Formula, Symmetry, Method, Remark, Result
Ga2SbPAs2, P3m1, r2SCAN+D4, doubtful: it includes the strain energy of another functional's geometry, formation enthalpy -0.17 eV atom⁻¹
BaLuTe2Br, P4/mmm, LDA, -, calculated band gap 0.50 eV